DFT results

MACE-MPA-0 (machine-learned potential) predicts that BeSeO [P213] (remark: doubtful: the cell and its end members may not have kept one structure) has an alloy formation enthalpy from the Pa3̄ parent compounds BeO₂ and BeSe₂ of 69.14 meV atom⁻¹.